DFT-PBEsol run on (2×1) Si(001) with H termination everywhere else, band of the Si-H stretch of SiH bonded to Ge and two Si (one mode per cell) at the reacting site after the step Si2H6(g) → Si2H5* + H* (at the two atoms of one dimer (bare Si and bare Ge)), simulation cell of 2.4 nm² (remark: the product may have lower forms) finished: average length of the bonds undergoing the stretching vibration = 1.506 Å
rev-vdW-DF2 run on bare Ru(0001) surface, band of the symmetric N-H stretch of NH2 bonded to N and Ru (one mode per cell) at the reacting site after the step N2H4 → NHNH2* + H* (N2H4 dissociates at a bond to H), simulation cell of 1.0 nm² (remark: the product may have lower forms) finished: average length of the bonds undergoing the stretching vibration = 1.031 Å
rev-vdW-DF2 run on amorphous SiO₂ surface model (OH coverage = 4.1 nm⁻²), band of the symmetric C-H stretch of CH2 bonded to C and N (mixed with the symmetric C-H stretch of CH3 bonded to N; 2 modes per cell) at the reacting site before the step O-H* + O-Hf(NEtMe)3* → (O)2Hf(NEtMe)2* + HNEtMe (earlier: Hf(NEtMe)4 binds at O-H and loses NEtMe as HNEtMe), simulation cell of 1.5 nm² (remark: one small patch, and a learned potential made the glass) finished: average length of the bonds undergoing the stretching vibration = 1.112 Å
DFT-PBEsol run on hydroxylated monoclinic HfO2(001), with 7.6 bridging OH per nm², band of the symmetric C-H stretch of CH3 bonded to Si (3 modes per cell) at the reacting site after the step O-H* + SiMe3(NMe2) → O-SiMe3* + HNMe2, 1.1 nm² cell (remark: the product may have lower forms) finished: average length of the bonds undergoing the stretching vibration = 1.104 Å
r2SCAN+rVV10 run on β-Si₃N₄(0001) (NH₂: 6.0 nm⁻², NH: 6.0 nm⁻²), band of the N-H stretch of hydrogen-bonded NH bonded to two Si (one mode per cell) at the reacting site after the step N-H* + SiMe3(NMe2) → N-SiMe2(NMe2)* + CH4, simulation cell of 1.5 nm² (remark: the product may have lower forms) finished: average length of the bonds undergoing the stretching vibration = 1.024 Å, Cartesian interatomic force constant along the bond = 36.4 eV/Å², hydrogen-to-nitrogen distance in the hydrogen bond = 1.97 Å
r2SCAN+rVV10 run on clean α-Al₂O₃(0001) surface, band of the Si-O stretch of O bonded to three Al and Si (mixed with the skeletal bend at Al bonded to six O; symmetric Al-O stretch of O bonded to three Al and Si; one mode per cell) at the reacting site after the step SiMe3(NMe2) → SiMe3* + NMe2*, simulation cell of 1.4 nm² (remark: the product may have lower forms) finished: average length of the bonds undergoing the stretching vibration = 1.769 Å, Cartesian interatomic force constant along the bond = 9.1 eV/Å²